- AlBiSe (P21/m): LDA computed band gap 0.6 eV
- Mn3Pd7 (C2/m), (100) surface, 20.3 Å film: HSE06 (remark: not the ground state) computed band gap 0.0 eV